DFT results

crystal & space group & case & theory & remark & result \\
\hline
triclinic HfTi7O16 & No. 1 & +2% uniaxial strain along [001], other dimensions held & GFN1-xTB (tight binding) & - & directional harmonic mean hole mass ⟨1/mh*⟩⁻¹ 2.715 mₑ; E_strained − E_unstrained 2.676 meV/atom; uniaxial stress σ (positive in tension) 4.316 GPa \\
Pd2ZrPb3 & Fmm2 & - & PET-OMAD-S (machine-learned potential) & - & lowest Γ-point phonon frequency excluding acoustic modes (imaginary reported as negative) 32.88 cm^-1 \\
trigonal MoReS3Se & No. 156 & at 4 GPa & rev-vdW-DF2 & - & atomic volume 17.2 Å^3/atom \\
orthorhombic Mn2Te & No. 63 & - & MACE-MPA-0 (machine-learned potential) & not the ground state; doubtful: it includes the strain energy of another functional's geometry & formation enthalpy -0.08 eV atom⁻¹ \\
rhombohedral CaZrPI & No. 160 & - & MS0 & - & formation enthalpy -1.11 eV atom⁻¹ \\
CoNi3Al2 & Pmmm & spins up-up-down & GGA-PBEsol & - & maximum local spin moment 1.503 Bohr magnetons; total energy relative to the calculation initialised with parallel magnetic moments -4.240 meV per Co atom; density of electronic states g(E) within roughly 0.4 eV on either side of the Fermi level 0.825 states/eV per atom; degree of spin polarisation around EF -14.74 % \\
rhombohedral Cu2AlInO4 & No. 166 & - & SevenNet-l3i5 (machine-learned potential) & - & elastic tensor component C44 27.38 GPa; polycrystalline Poisson's ratio ν (Hill average) 0.355; polycrystalline longitudinal sound velocity 6.062 km/s; transverse acoustic velocity vT in polycrystalline form 2.871 km/s; Debye temperature from elastic constants 418.1 K \\
tetragonal TiTaCoSi2 & No. 119 & - & r²SCAN & doubtful & formation enthalpy -0.25 eV atom⁻¹ \\
ZnWSe4 & Cc & - & PET-OMAD-S (machine-learned potential) & - & compression modulus 31 GPa \\
tetragonal VSn4 & No. 121 & +2% uniaxial strain along [100] & GGA-PBEsol & - & density of electronic states g(E) within roughly 0.4 eV on either side of the Fermi level 0.631 states/eV per atom; maximum local spin moment 1.220 Bohr magnetons; E_strained − E_unstrained 1.289 meV/atom; uniaxial stress σ (positive in tension) 0.580 GPa \\
monoclinic HfZrS3 & No. 12 & +1.6% uniaxial strain along [100] & r²SCAN & - & density of electronic states g(E) within roughly 0.2 eV on either side of the Fermi level 0.451 states/eV per atom; E_strained − E_unstrained 1.921 meV/atom; uniaxial stress σ (positive in tension) 1.921 GPa \\
Nb2MoNi & P4/mmm & - & TPSS & doubtful & average electron speed at the Fermi level 3.140 10⁵ m/s \\
monoclinic La2NiPtO6 & No. 14 & no spin & r²SCAN & - & atomic volume 12.3 Å^3/atom \\
cubic MgHg3S4 & No. 215 & - & BLYP & doubtful: the gap is so narrow that the bands may be inverted & directional harmonic mean hole mass ⟨1/mh*⟩⁻¹ 0.114 mₑ \\
WV2S2Se4 & P3m1 & spins ferromagnetic & r2SCAN+D3(BJ) & - & net spin moment 0.22 μB per atom \\
hexagonal Zn3S2Se & No. 186 & at 4 GPa & HSE & - & calculated direct gap Eg,dir 3.058 eV \\
triclinic CH3F2NOS & No. 2 & - & MACE-MPA-0+D3(BJ) (machine-learned potential) & doubtful: it relaxed to a cell whose proportions differ from the given one's by over 8% & atomic volume 12.3 Å^3/atom \\
tetragonal SrZrSb & No. 139 & +2.4% biaxial strain in the (001) plane & GGA-PBEsol & - & density of electronic states g(E) within roughly 0.2 eV on either side of the Fermi level 1.039 states/eV per atom; E_strained − E_unstrained 9.839 meV/atom; average in-plane stress (σxx + σyy)/2 (tensile > 0) 2.180 GPa \\
orthorhombic CoReO4 & No. 65 & - & MVS & - & density of electronic states g(E) within roughly 0.2 eV on either side of the Fermi level 0.360 states/eV per atom \\
rhombohedral Cd2Cu5S7 & No. 160 & - & r²SCAN & - & calculated band-gap energy 0.00 eV \\
monoclinic RbLi3S2 & No. 12 & - & r²SCAN & - & directional harmonic mean hole mass ⟨1/mh*⟩⁻¹ 1.605 mₑ \\
cubic Cs2PtBr6 & No. 225 & on the lattice of Cs2NpBr6 & PBEsol+U & - & polycrystalline Poisson's ratio ν (Hill average) 0.191; polycrystalline longitudinal sound velocity 1.472 km/s; transverse acoustic velocity vT in polycrystalline form 0.910 km/s; Debye temperature from elastic constants 89.74 K \\
Mn5Cr & Cmmm & - & WC & - & calculated band-gap energy 0.00 eV \\
cubic Xe & No. 225 & - & r2SCAN+D3(BJ) & - & atomic volume 61.4 Å^3/atom \\